compound & space group & case & theory & remark & result \\
\hline
Ga2Al3P5 & R3m & at 4 GPa & GGA-PBEsol & - & lowest optical phonon frequency at Γ (imaginary shown as negative) 61.79 cm-1; ε$_∞$ (isotropic average) 9.061; mean long-wavelength refractive index 3.010; linear birefringence (e-ray index minus o-ray index) -0.017 \\
trigonal Ca$_2$MgF$_6$ & P$\bar{3}$1m, No. 162 & +1.5% uniaxial strain along [0001] & r²SCAN & - & lowest optical phonon frequency at Γ (imaginary shown as negative) -70.49 cm-1; ε$_∞$ (isotropic average) 2.070; mean long-wavelength refractive index 1.439; linear birefringence (e-ray index minus o-ray index) -0.038 \\
orthorhombic PbRb$_2$As$_2$ & Ibam, No. 72 & - & GGA-PBEsol & - & conduction-band effective mass 0.14 mₑ \\
monoclinic InAsS$_3$ & C2/m, No. 12 & - & r²SCAN+D3(BJ) & - & conduction-band effective mass 0.59 mₑ \\
monoclinic Cu$_3$Y$_2$LaO$_6$ & C2/m, No. 12 & - & HSE & - & average distance d$_{avg}$ from Y to the 6 nearest atoms 2.289 Å; average distance d$_{avg}$ from La to the 6 nearest atoms 2.424 Å \\
Fe7Ga & Fm-3m & - & r²SCAN & - & lowest optical phonon frequency at Γ (imaginary shown as negative) 116.1 cm-1 \\
orthorhombic CuSr$_2$O$_3$ & Immm, No. 71 & +2.4% biaxial strain in the (001) plane & r²SCAN & - & average DOS within approximately ±0.2 eV of the Fermi level 0.112 states/eV per atom; strain energy per atom 9.262 meV per atom; average in-plane normal stress (+ tensile, − compressive) 4.061 GPa \\
MnCo4Ga3 & R-3m & -3.6% biaxial strain in the (0001) plane, other dimensions held & HSE & doubtful: the run may have ended in a false, metastable or unconverged electronic or spin state & magnetization M 1.1 Bohr magnetons per atom \\
rhombohedral Hg$_2$Cd$_2$SeTe$_3$ & R3m, No. 160 & - & r²SCAN & - & E$_f$ -0.4 eV/atom \\
tetragonal PtNb$_2$ & I4/mcm, No. 140 & +0.8% biaxial strain in the (001) plane & r²SCAN & - & strain perpendicular to the (001) plane -0.462 % \\
ZrNiSi4 & R-3m & - & HSE & - & average DOS within approximately ±0.2 eV of the Fermi level 0.198 states/eV per atom \\
hexagonal La$_2$O$_3$ & - & +1.2% shear strain between [0001] and [11-20] & r²SCAN & - & mean nearest-neighbor separation 2.431 Å; d$_{min}$(La–first shell) 2.363 Å; first-shell La bond distance (max.) 2.744 Å \\
orthorhombic V$_2$W$_2$CN$_3$ & Cmmm, No. 65 & - & r²SCAN & - & crystal density 11.37 g/cm3; mean nearest-neighbor separation 2.083 Å; unit cell dimension a 6.010 Å; b 8.434 Å; length of lattice vector c 3.018 Å; W-site bond length averaged over the 6 nearest neighbours 2.123 Å \\
tetragonal Mg$_2$SeTe & I$\bar{4}$2d, No. 122 & +1.5% biaxial strain in the (100) plane & evGW0@PBEsol & - & theoretical direct gap E$_g$,dir 3.596 eV \\
orthorhombic Cd$_2$Be$_2$STe$_3$ & Pmm2, No. 25 & - & HSE & - & lowest optical phonon frequency at Γ (imaginary shown as negative) 30.89 cm-1 \\
cubic KCsS & F$\bar{4}$3m, No. 216 & - & MS2 & - & average volume per atom 40 Å³ per atom \\
tetragonal Co$_4$Mn$_3$Si & I4/mmm, No. 139 & - & r²SCAN & - & average DOS within approximately ±0.2 eV of the Fermi level 0.515 states/eV per atom; spin polarization near E$_F$ 94.01 %; largest atomic spin magnetic moment 3.185 μB \\
Cs3KRb2Au3Br3 & Cm & - & GGA-PBEsol & - & shear modulus (VRH average) 5.46 GPa; Young's modulus E in the Hill approximation 14.20 GPa; Poisson's ratio from the Hill-averaged bulk and shear moduli 0.300; aggregate compressional wave velocity V$_P$ 2.014 km/s; aggregate shear-wave velocity V$_S$ 1.076 km/s \\
orthorhombic AgK$_3$O$_2$ & Ibam, No. 72 & - & vdW-DF-cx & - & theoretical direct gap E$_g$,dir 1.882 eV \\
rhombohedral Ga$_5$P$_2$AsSb$_2$ & R3m, No. 160 & - & r²SCAN & without LO-TO splitting & highest phonon wavenumber at q = 0 (without LO–TO splitting) 358 cm-1 \\
monoclinic Y$_6$P$_3$TeS$_2$ & C2/m, No. 12 & - & PET-OMAD-S (machine-learned potential) & - & lowest optical phonon frequency at Γ (imaginary shown as negative) 96.89 cm-1 \\
rhombohedral Ga$_5$P$_4$As & R3m, No. 160 & - & SevenNet-0 (machine-learned potential) & - & average volume per atom 21 Å³ per atom \\
monoclinic Cd3AsBr3 & Pm & - & OFR2 & - & hole effective mass (harmonic mean over directions) 0.258 mₑ \\
monoclinic Ba$_4$SeS$_5$ & Cm, No. 8 & - & r²SCAN+D3(BJ)-ATM & - & E$_f$ -1.9 eV/atom \\
rhombohedral SrCdICl$_3$ & R3m, No. 160 & - & optB88-vdW & - & lowest optical phonon frequency at Γ (imaginary shown as negative) 25.08 cm-1 \\
tetragonal Ta$_2$Si & I4/mcm, No. 140 & +2.4% biaxial strain in the (110) plane, other dimensions held & HSE & - & average DOS within approximately ±0.2 eV of the Fermi level 0.400 states/eV per atom; strain energy per atom 29.41 meV per atom; average in-plane normal stress (+ tensile, − compressive) 11.49 GPa \\
tetragonal Ga$_2$CuPd & P4/mmm, No. 123 & - & rMS-RPBEl & doubtful: it relaxed to a cell whose proportions differ from the given one's by over 8% & theoretical E$_g$ 0.0 eV \\
BaMg2O3 & Immm & at 4 GPa & r²SCAN & - & unit cell dimension a 3.555 Å; b 4.136 Å; length of lattice vector c 10.45 Å; crystal density 5.056 g/cm3; mean nearest-neighbor separation 2.129 Å; d$_{min}$(Mg–first shell) 1.998 Å \\
trigonal Al$_2$CaC$_2$ & P$\bar{3}$m1, No. 164 & - & PET-MAD-S 1.6 (machine-learned potential) & - & κ$_l$,avg (300 K) 29.03 W/m·K; phonon thermal conductivity perpendicular to the c-axis at 300 K 33.52 W/m·K; lattice thermal conductivity κ$_L$ along c at 300 K 20.03 W/m·K; mean phonon thermal conductivity κ$_{ph}$ at 300 K, excluding phonon-isotope scattering 29.90 W/m·K \\
tetragonal SnAuMg$_2$ & P4/mmm, No. 123 & - & GGA-PBEsol & - & lowest optical phonon frequency at Γ (imaginary shown as negative) 54.20 cm-1; basal-plane resistivity due to electron-phonon scattering at 300 K 7.067 μΩ-cm; c-axis resistivity due to electron-phonon scattering at 300 K 10.35 μΩ-cm; λ 0.533; average distance an electron travels between collisions at 300 K 10.80 nm \\
tetragonal MoCs$_2$Br$_5$ & P4/mmm, No. 123 & - & HSE & not the ground state & E$_f$ -1.4 eV/atom \\
cubic NbK$_2$SbO$_6$ & Fm$\bar{3}$m, No. 225 & - & r²SCAN & - & average volume per atom 13 Å³ per atom \\